Computed values

Crystal, Symmetry, System, Theory, "Mean lattice thermal conductivity κL at 300 K (BTE, machine learning potential) [W m⁻¹ K⁻¹]", "κL along the highest-κL direction (BTE, MLIP, 300 K) [W m⁻¹ K⁻¹]", "Smallest eigenvalue of κ_lat (ML potential, phonon BTE, T = 300 K) [W m⁻¹ K⁻¹]", "κL,max/κL,min at 300 K (MLIP, BTE)", Average lattice thermal conductivity without isotope scattering at 300 K from the Boltzmann transport equation with a machine-learned interatomic potential [W m⁻¹ K⁻¹], "Mean relative phonon linewidth at 300 K (BTE, machine-learning potential) [%]"
monoclinic NaInSn3Ge2, C2, temperature: 300, "Boltzmann equation in PET-MAD, on a structure that the potential relaxed and DFT didn't", 1.73, 2.04, 1.45, 1.41, 1.74, 3.71